DFT results

r²SCAN+rVV10 run on Ca and Si co-doped wurtzite AlN (25% and 25% of cation sites, respectively), cell and ions relaxed to zero stress, one Al24Ca12Si12N48 SQS cell, single ferroelectric domain finished: frozen-ion elastic constant C33 = 405 GPa